{"formula": "orthorhombic perovskite SrSnO3", "sg": "Pnma", "xc": "PBE+D3", "m_e* [m_e]": 0.40}
{"formula": "Mg3ZnCd2S3Se3", "sg": "Cm", "case": "+3% uniaxial strain along [010], other dimensions held", "xc": "r2SCAN", "m_e* [m_e]": 0.19}
{"formula": "AgAlPt3O8", "sg": "R3m", "case": "+1% biaxial strain in the (0001) plane", "xc": "PBE", "m_e* [m_e]": 1.09}
{"formula": "monoclinic ZrTiO4", "sg": "P2/c", "case": "-1% (010) biaxial strain", "xc": "PBE", "m_e* [m_e]": 0.72}